Computed values

## monoclinic Hf2ZrS6 [C2/m]
PBE+D3(BJ) results
remark: doubtful
electron band mass: 0.58 m₀

## monoclinic ordered In0.75Ga0.25Se [Pm], 2D sheet, 2-layer
PBE+D3(BJ) results
electron band mass: 0.15 m₀

## monoclinic ordered W0.5Mo0.5Se0.5Te1.5 [Pm]
rev-vdW-DF2 results
remark: doubtful
electron band mass: 0.53 m₀

## tetragonal ordered Mg0.5Zn0.5SiAs2 [I-4]
PBEsol+SOC results
remark: doubtful
electron band mass: 0.15 m₀

## Hf2Zr3S10 [C2/m], sheet, 1 layer
r²SCAN+D3(BJ) results
remark: doubtful: differences from other cells or methods may come from unequal k-meshes, smearings or other settings
electron band mass: 0.54 m₀

## cubic Y4CaCdSe8 [F-43m]
DFT-r2SCAN results
electron band mass: 0.32 m₀

## hexagonal Ca3S2Se [P-6m2]
DFT-PBEsol results
electron band mass: 0.57 m₀

## cubic CsSrCl3 [Pm-3m]
DFT-PBEsol results
electron band mass: 0.41 m₀

## monoclinic ordered ZnS0.5Se0.25Te0.25 [Cm]
DFT (LDA) results
electron band mass: 0.10 m₀

## ordered PbGe3S1.5Se2.5, 2D sheet
DFT-r2SCAN results
electron band mass: 0.45 m₀

## monoclinic ordered Cs2Sb1.5As0.5P [Cm]
DFT-PBE results
electron band mass: 0.65 m₀

## tetragonal ordered SrHf0.25Zr0.25Ti0.5O3 [I4/mmm]
LAK results
electron band mass: 0.76 m₀

## trigonal ZrAsBr [P3m1]
DFT-r2SCAN results
electron band mass: 0.87 m₀

## triclinic HfSnGeSiO8 [P-1]
DFT-PBEsol results
electron band mass: 0.33 m₀

## orthorhombic Cu3BrI2 [Imm2]
PW91 results
electron band mass: 0.12 m₀

## rhombohedral ordered GaAl0.5In0.5S3 [R3]
DFT-PBEsol results
electron band mass: 0.11 m₀

## SnGeSi14 [Cm]
DFT-r2SCAN results
remark: doubtful
electron band mass: 0.26 m₀

## cubic ordered YbSe0.25S0.75 [Pm-3m]
r²SCAN+rVV10 results
electron band mass: 0.34 m₀

## hexagonal BN [P-6m2], 2D sheet, 3-layer
MS2 results
electron band mass: 0.50 m₀

## InGa2N3 [Cmc21]
r²SCAN+D3(BJ) results
electron band mass: 0.14 m₀

## rhombohedral ordered MgGe0.5Si0.5O3 [R3]
PBE+D3(BJ) results
electron band mass: 0.39 m₀

## monoclinic SnSiGeN4 [Pm]
DFT-PBEsol results
electron band mass: 0.28 m₀

## monoclinic ordered GeS0.5Te0.375Se0.125 [Cm]
DFT (LDA) results
remark: doubtful
electron band mass: 0.21 m₀

## monoclinic ordered Zr0.5Ti0.5Cl4 [P2]
PBE+D3(BJ) results
remark: doubtful
electron band mass: 5.56 m₀

## MgZn2S2Se [I-4m2]
GLLB-SC results
electron band mass: 0.21 m₀

## tetragonal ordered Sn0.5Ge0.5S2 [I4_1/a], 2D sheet, 3-layer
DFT (LDA) results
electron band mass: 0.21 m₀

## 24H-CdI2 [P3m1], 2D sheet, 2-layer
optB88-vdW results
electron band mass: 0.52 m₀

## orthorhombic LuAlTa2O8 [Immm]
mBJ results
electron band mass: 1.22 m₀

## trigonal Ba2SrSi6N2O12 [P3]
DFT-PBEsol results
electron band mass: 0.47 m₀

## hexagonal AlVC2 [P6_3mc]
DFT-PBEsol results
electron band mass: 0.62 m₀

## tetragonal TiSiO4 [I4_1md]
DFT-PBEsol results
electron band mass: 1.87 m₀

## rhombohedral La3ScO6 [R3]
AM05 results
electron band mass: 0.83 m₀